Task: estimate the rev-vdW-DF2//r2SCAN+rVV10 result for the etch step SOCl2(g) → Cl (on 1 Ti) + SOCl (on 1 O and 1 Ti) (SOCl2 breaking its S-Cl bond) on adsorbate-free rutile-type TiO2(110) (1.15 nm² cell) (remark: not checked against measurements; sensitive to the slab's thickness).
Answer: forward activation barrier starting from the adsorbed reactant 0.20 eV, transition-state energy relative to the separated reactants -0.65 eV, reverse barrier 1.08 eV and overall energy barrier (largest energy rise from any state to any later state) 0.20 eV

Task: estimate the r²SCAN result for P_Al at the Σ3 (111)[1-10] STGB in CsCl-type IrAl (one solute atom per 0.62 nm²) (remark: not checked against measurements; the fracture surfaces are metastable).
Answer: solute-induced change in the work of separation per solute atom in the Rice-Wang model, lowest-energy site on either fracture surface (negative = embrittling) -1.95 eV, W_sep(segregated) − W_sep(clean), solute at the lowest-energy site on either fracture surface -0.50 J m-2 and surface binding energy of the solute with respect to a substitutional site in bulk IrAl, most stable site on either fracture surface, negative for binding -4.30 eV

Task: estimate the ωB97M-V//ωB97X-D3(BJ) result for gaseous Rh(CO)(N2)⁻ (anion of: carbonyl(dinitrogen)rhodium).
Answer: ground state multiplicity M 1

Task: estimate the DD-PBE0 on HSE06 geometries result for Pt on Si's site next to interstitial H in diamond cubic Si (Fd-3m) (charge 0, spin 1/2, about Cs symmetry, nucleus: Pt with 1 H at 1.62 Å and 4 Si at 2.37 to 2.38 Å, part of the defect and with the most spin) (remark: transition-metal guests' couplings missed their lab check; much of the isotropic part may be the PAW potential's error; the orbital term is left out, and may be large).
Answer: A_iso(¹⁹⁵Pt) -195 MHz

Q: What does r²SCAN give for an O atom (bonded to 1 Ga and 2 Zn at 1.83 to 1.95 Å) in a-InGaZnO (In:Ga:Zn = 1:3:6) (defect-free, quenched sample 2) (remark: such values missed their lab check; a learned potential made the glass; the sign means little, as η is near 1)?
A: The oxygen-17 quadrupolar coupling C_Q is 4.00 MHz and the electric-field-gradient (EFG) asymmetry η is 1.

Q: What does transition-state theory on CCSD(T)//PBE0-D3(BJ) give for the gas-phase reaction SiH3Cl + NH3 → SiH3(NH2) + HCl (remark: not checked against measurements; the barrier from the reactants' complex may be much higher)?
A: The log10 of the pseudo-first-order rate coefficient (s⁻¹) at 200 °C under 100 Pa of the co-reactant is -4.3, the log10 of the pseudo-first-order rate coefficient (s⁻¹) at 300 °C under 100 Pa of the co-reactant is -3.1 and the log10 of the pseudo-first-order rate coefficient (s⁻¹) at 400 °C under 100 Pa of the co-reactant is -2.2.

Task: estimate the B3LYP-D4/C-PCM result for the first transition state in the aqueous cleavage of the Si-O bond of Si(OH)3-OGa(OH)2(H2O) (a cluster model of a silicate of Ga) by OH⁻ (3 further explicit waters, etchant at 1 mol/L, associative path; at this point: Si-O forms and 2 H transfers).
Answer: Si–O distance to the leaving group 1.678 angstrom, imag. freq. (abs. value) 296 cm⁻¹, silicon–oxygen separation along the forming bond 1.867 angstrom and angle between the incoming and leaving groups at the reaction center 89 °

Task: estimate the PBE0-D3(BJ) on r2SCAN+rVV10 geometries result for one CO2 molecule in a-SiCN:H with 39 at.% H (modeled as Si36N22C28H54) (at one cell's lowest site, centred 2.84 Å from the nearest atom of the undisturbed glass, closest contact O to H 2.66 Å) (remark: not checked against measurements; the glass is a bond-switching model; for the intact gas, which may also react with the glass).
Answer: incorporation energy E_inc (free-gas reference, negative means bound) -0.41 eV

Q: What does r2SCAN-D4//PBE0-D3(BJ) give for the gas-phase reaction AlH(CH3)Cl → AlCl + CH4 (remark: not checked against measurements)?
A: The enthalpy of reaction at 298 K is 76.8 kJ/mol.

Q: What does ωB97M-V//ωB97X-D3(BJ) give for gaseous CrO2Me2 (name: dimethyldioxochromium)?
A: The energy of the rearranged cation relative to the cation at the neutral geometry is -3.19 eV and the ΔE_relax (anion, neutral geometry → anion geometry) is -0.47 eV.

Task: estimate the rev-vdW-DF2 result for the reaction Ru(C2H5)Cp(CO)2* + O* → Ru(CH3CH)Cp(CO)2* + OH* on Ru(0001) precovered with 5.0 O per nm² (1.59 nm² cell) (remark: this method missed its lab check on clean surfaces' barriers).
Answer: activation energy relative to the separately adsorbed reactants 1.08 eV

Task: estimate the transition-state theory on optB88-vdW//r2SCAN+rVV10 result for MoF6 adsorbed on a full inhibitor layer of butylphosphonic acid (bound by BuPO3H2 + OH* → PC4H10O3* + H2O; 5.4 per nm²) on a-Al2O3 with a surface OH coverage of 7.2 per nm² (1.11 nm² cell, gas at 10 Pa) (remark: not checked against measurements; one patch of a glass that a learned potential made; the reference layer relaxed to a lower form; the slab has a lower form; with estimated vibrations).
Answer: common logarithm of the fraction of sites occupied by the intact molecule at equilibrium at 400 °C, disregarding reactions -8.6

Q: What does r2SCAN+rVV10 give for an unsupported 8-cation-layer ZrO2 (011) slab cleaved from the monoclinic P21/c phase (with 2 × (O replaced by 2 F) on each face per 38 Å² cell) (remark: not checked against measurements)?
A: The average metal–oxygen bond distance for surface O bonded to 3 cations is 2.09 angstrom and the mean QTAIM charge of surface O with 3 nearest-neighbour cations is -1.31 e.

Task: estimate the r2SCAN with HSE06 band edges + a hydrogenic model with r2SCAN's band mass result for Sn on In's site in wurtzite InN (P63mc) (remark: an unsure finite-size correction; this method missed its lab check).
Answer: donor level (0/+1) above Ev 0.67 eV and donor level (0/+1) below Ec 0.01 eV

Q: What does r²SCAN give for a Ga atom (bonded to 4 O; 3.10 Å from the defect) at an O vacancy holding two H (charge 0; as two H on metals; the missing O was bonded to 2 Ga and 1 Zn; nearest metals Ga at 1.9 Å, Zn at 2.1 Å, Ga at 2.5 Å, Ga at 3.1 Å and Zn at 3.4 Å) in glassy InGaZnO4 (remark: such values missed their lab check; a learned potential made the glass; the sign means little, as η is near 1)?
A: The ⁷¹Ga quadrupolar coupling constant C_Q is -16.9 MHz and the electric-field-gradient (EFG) asymmetry η is 0.96.

Task: estimate the LAK ΔSCF on r2SCAN geometries result for an O atom (neighbours Zn at 1.84 Å (which has 4 O), Zn at 1.98 Å (4 O), Zn at 2.03 Å (4 O), In at 2.24 Å (5 O); 2.6 Å from the defect) at an O vacancy holding two H (charge 0; as two H on metals; the missing O was bonded to 2 In and 2 Zn; nearest metals Zn at 2.1 Å, Zn at 2.2 Å, In at 2.2 Å, In at 2.5 Å and Zn at 3.5 Å) in a-InGaZnO (In:Ga:Zn = 1:1:2) (remark: not checked against measurements; a learned potential made the glass).
Answer: O 1s core-level shift (CLS) from the mean O binding energy in the pristine film -0.42 eV

Task: estimate the optB88-vdW//rev-vdW-DF2 result for NH3(a) → NH2(a) + H(a) on the Mo(110) surface with a preadsorbed fluorine density of 7.1 atoms/nm² (1.12 nm² cell) (remark: the same calculation in rev-vdW-DF2 missed its lab check on clean surfaces' barriers; the barrier may be too high, as the path starts above the reactants' lowest state; the layer rearranges into a higher form than its reference, and a lower one may exist; any barrier to entering the layer is left out).
Answer: transition-state energy referenced to the vapor-phase reactant -0.03 eV

Q: What does r2SCAN+rVV10 give for the reaction C3H9Si* + H2 → C3H10Si + H* at a full inhibitor layer of (diethylamino)trimethylsilane (bound by SiMe3(NEt2) + H* → SiC3H9* + C4H11N; 0.7 per nm²) on methylated a-SiO2 slab modeling SiOCH, bearing 2.8 Si-CH3 groups and 1.4 OH groups per nm² (1.45 nm² cell) (remark: this method missed its lab check on layers' densities and losses; one patch of a glass that a learned potential made; the slab may have a lower form)?
A: The ETS − EIS, with the adsorbed state as initial state (IS) is 2.62 eV, the transition-state energy relative to the separated reactants is 2.55 eV, the ΔE, separated reactants → adsorbed products is 0.91 eV, the E(separated products) − E(separated reactants) is 1.37 eV and the desorption energy of the gaseous by-product is 0.45 eV.

Q: What does RPBE//rev-vdW-DF2 give for dissociation of adsorbed SiIN(CH3)2 into SiN(CH3)2* and I* on Si-terminated t-MoSi2(112) (tetragonal)?
A: The activation barrier relative to the adsorbed reactant is 0.10 eV.

Q: What does HSE give for Al,Ge-codoped polar orthorhombic (Pca2_1) ZrO2 with Al on 12.5% and Ge on 6.25% of the cation sites and compensating vacancies on 3.12% of the O sites (stress-free, one quasi-random Zr26Al4Ge2O62 cell, single domain, axis 1 the long one and 3 along the polarization as counted from fluorite) (remark: not checked against measurements; the polar phase is strongly distorted)?
A: The elastic constant C11 is 205 GPa, the elastic constant C22 is 334 GPa, the elastic constant C33 is 284 GPa, the elastic constant C23 is 109 GPa, the elastic constant C13 is 30 GPa and the elastic constant C12 is 92 GPa.

Q: What does B2GP-PLYP-D3(BJ)//ωB97X-D3(BJ) give for the gas-phase dissociative ionization e⁻ + Zn(NMe2)2 → Zn(NMe2) + NMe2⁺ + 2 e⁻ (remark: not checked against measurements; a ground state's spin is unsure; the ion is taken intact, though it has a lower isomer)?
A: The thermochemical threshold Eth(0 K) is 11.79 eV.

Q: What does r2SCAN+rVV10 give for GaEt3 adsorbed on hydroxylated bixbyite In2O3(111), with 3.4 bridging OH per nm² (coverage 0.56 per nm², reacted: split into GaC4H10 (on O) and C2H5 (on O), 1 Ga-C bond opened) (remark: not checked against measurements; electrons probably enter the slab's conduction band, so it's sensitive to the cell and method; other products may be lower)?
A: The reactive adsorption energy from the gas (negative if exothermic) is -1.67 eV.

Task: estimate the ωB97X-D3(BJ) result for gaseous SeH(vinyl) (name: hydrido(vinyl)selenium).
Answer: vibrational zero-point energy 1.372 eV, harmonic wavenumber of the lowest-frequency vibration 216 cm⁻¹ and max. harmonic vib. freq. 3253 cm⁻¹

Task: estimate the GGA-PBEsol result for lutetium tetraboride (P4/mbm) (r2SCAN structure).
Answer: ballistic conductance per unit area across the (001) plane 0.357 ×10¹⁵ S/m², ballistic conductance per unit area across the (100) plane 0.213 ×10¹⁵ S/m², ballistic conductance per unit area across the (110) plane 0.207 ×10¹⁵ S/m², ballistic conductance per unit area across the (101) plane 0.321 ×10¹⁵ S/m² and ballistic conductance per unit area across the (111) plane 0.298 ×10¹⁵ S/m²

Task: estimate the DD-PBE0 on HSE06 geometries result for a F interstitial (F_{i}) in wurtzite gallium nitride (charge 0, spin 1/2, about Cs symmetry, nucleus: Ga with 4 N at 1.95 Å, 1.95 Å from the atom with the most spin, mean of 2 alike) (remark: this charge is never the stable one).
Answer: ⁶⁹Ga quadrupolar coupling constant CQ 17.9 MHz and site spin magnetisation (Voronoi-cell integration) -0.006 electrons

Task: estimate the PW6B95-D3(BJ)//ωB97X-D3(BJ) result for the gas-phase abstraction Hf(CH3O)4 + H → Hf(CH3O)3(HCHO) + H2 (remark: the same calculation in ωB97M-V missed its lab check on activation energies).
Answer: H(TS) − H(separated reactants) at 298 K on the doublet (S = 1/2) surface 10.7 kJ/mol

Q: What does r²SCAN give for a Ga atom (neighbours O at 1.84, 1.84 and 1.85 Å; H at 1.73 Å; nearest metal Zn at 2.78 Å; 1.73 Å from the defect) at an O vacancy holding one H (charge 0; as H on metal; the missing O was bonded to 2 Ga and 1 Zn; nearest metals Ga at 1.9 Å, Ga at 2.0 Å, Ga at 2.5 Å, Zn at 2.5 Å and Zn at 3.1 Å) in a-GaZnO (Ga:Zn = 1:5) (remark: not checked against measurements; a learned potential made the glass; this method's Ga and In couplings were 30 to 70% too small in two measured radicals; the isotropic part lacks core polarization; this form is never the stable one in HSE06)?
A: The isotropic hyperfine parameter for ⁶⁹Ga is 38.6 MHz, the ⁶⁹Ga hyperfine tensor principal component with the smallest absolute value is 35.3 MHz, the ⁶⁹Ga HFC tensor principal value of intermediate magnitude is 36.0 MHz and the largest-magnitude principal component of the gallium-69 hyperfine interaction is 44.5 MHz.

Task: estimate the a collision-limit estimate on ωB97M(2)//PBE0-D3(BJ) result for the gas-phase reaction In(iPr-amd)3 → In(iPr-amd)2 + iPr-amd (iPr-amd: N,N'-diisopropylacetamidinato) (remark: not checked against measurements).
Answer: log10 of an upper bound on the high-pressure rate constant in s⁻¹ at 200 °C -16.9, log10 of an upper bound on the high-pressure rate constant in s⁻¹ at 300 °C -10.1 and log10 of an upper bound on the high-pressure rate constant in s⁻¹ at 400 °C -5.3

Task: estimate the binary-encounter-Bethe (BEB) theory on Hartree-Fock orbitals with an ωB97M-V threshold result for gaseous GeH3Cl (name: chlorogermane).
Answer: peak electron-impact total ionization cross section (TICS) 7.84 Å²

Task: estimate the LAK on r2SCAN geometries result for a Zn atom (bonded to 4 O; to 3 O without the defect; 2.46 Å from the defect) at interstitial H (charge -1; as a hydroxyl; nearest metals Ga at 2.4 Å, Zn at 2.5 Å, Ga at 2.8 Å, Ga at 2.9 Å and In at 3.0 Å) in a-InGaZnO (In:Ga:Zn = 4:2:3) (remark: such values missed their lab check; a learned potential made the glass; it may ionize in a larger cell; metals trap two of the electrons, and in HSE06 such forms are almost never as stable as charge +1; includes a lasting rearrangement of the glass).
Answer: ⁶⁷Zn NMR quadrupolar coupling parameter C_Q -27.3 MHz

Q: What does transition-state theory with Eckart tunneling on CCSD(T)//ωB97X-D3(BJ) give for the gas-phase oxidative addition RhCl(CO) + CH3CH2I → Rh(C2H5)ClI(CO) (remark: the same calculation in ωB97M-V missed its lab check on rates; needs a change of spin, so may be far slower; overstated, as the saddle lies below the reactants; may be far slower at low pressure; backside and radical paths weren't searched; its basis overbinds saddles with such heavy atoms, so the barrier is probably too low)?
A: The common logarithm of the limiting high-pressure second-order rate constant in cm³/(molecule·s) at 100 °C via the singlet pathway is -9.6, the common logarithm of the limiting high-pressure second-order rate constant in cm³/(molecule·s) at 200 °C via the singlet pathway is -9.6, the common logarithm of the limiting high-pressure second-order rate constant in cm³/(molecule·s) at 300 °C via the singlet pathway is -9.8 and the common logarithm of the limiting high-pressure second-order rate constant in cm³/(molecule·s) at 400 °C via the singlet pathway is -10.2.

Q: What does PBEsol (partly with r2SCAN force constants) + T-matrix and Boltzmann transport give for a Ru substitutional on B (Ru_{B}) in cubic boron nitride (charge +1, no free-carrier scattering) (remark: the same calculation in r2SCAN missed its lab check on dopants that give free carriers; the defect's scattering is probably a little low; from a small supercell, whose images affect the defect strongly)?
A: The kL (300 K, defect conc. 1e17 cm⁻³) is 862 W/(m K), the lattice thermal conductivity (LTC) with 1 × 10^18 defects/cm^3 at room temperature is 828 W/(m K), the κL at room temperature with 1 × 10¹⁹ defects/cm³ is 699 W/(m K), the lattice contribution to the thermal conductivity at room temperature with 1 × 10²⁰ defects per cm³ is 354 W/(m K) and the lattice thermal conductivity at room temperature for a defect concentration of 1 × 10²¹ cm⁻³ is 90.9 W/(m K).